DFT results

r2SCAN+U run on Ni3HfO5 in P21/c finished: theoretical lowest direct bandgap = 3.60 eV
r²SCAN run on yttrium magnesium hydride (Y7Mg2H10) in I4/mmm, no. 139, (105) surface finished: surface energy σ = 1.02 J m⁻²
r²SCAN run on nickel phosphide (NiP) in Cmc21, no. 36, (310) surface, spin-restricted finished: surface energy σ = 0.94 J m⁻²
HSE06 with spin-orbit coupling run on LaBiOSeS in P4/nmm, no. 129 finished: HSE06 direct–fundamental gap difference including SOC = 0.00 eV, HSE06 band gap reduction due to spin-orbit coupling = 0.64 eV
r2SCAN+D4 run on lithium silver selenide (LiAg3Se2) in P-3m1, no. 164 finished: mean atomic volume = 20.3 Å³/atom
r²SCAN run on molybdenum manganese silicide (MoMnSi) in Pnma, no. 62 finished: bulk modulus B_0 = 178 GPa
r²SCAN run on copper magnesium oxide (Cu4MgO5) in I4/m, no. 87 finished: ρ = 6.18 g cm⁻³, energy relative to the most stable decomposition products = 128 meV atom⁻¹, atomisation energy per atom = 4.23 eV per atom
r²SCAN run on sodium platinum zirconium oxide (Na2PtZrO5) in Pnma, no. 62 finished: ρ = 6.42 g cm⁻³, atomisation energy per atom = 5.18 eV per atom
r²SCAN run on cobalt germanide (Co7Ge3) in C2/m, no. 12, (31-2) surface finished: work function φ = 4.66 eV
r2SCAN+rVV10 run on ZrCoNi2P in Cmce finished: formation enthalpy = -0.72 eV per atom
r²SCAN run on Nb-Cr-Mn-Al compound NbCrMnAl5 in I4mm, no. 107 finished: bulk modulus B_0 = 132 GPa
r2SCAN+DMFT at 600 K with a fixed double counting run on MgMnPd2 in Pmma, double counting: fixed, kelvin: 600 finished: DMFT magnetic-ion character of the band-edge states (lesser of the two edge values, 0 if there is no gap or a broad band defines it) = 0.00 %
r²SCAN run on gallium zirconium oxide (GaZrO4) in C2/m, no. 12 finished: formation enthalpy = -2.66 eV per atom
r2SCAN+rVV10 run on Ca-Ag-Bi compound CaAgBi in Pnma, no. 62 finished: formation enthalpy = -0.64 eV per atom
r2SCAN+rVV10 run on CaRuSb2Te6 in Pmc21, no. 26 finished: mean atomic volume = 29.9 Å³/atom
HSE06 run on MgTcCN in R3m, no. 160 finished: theoretical lowest direct bandgap = 2.36 eV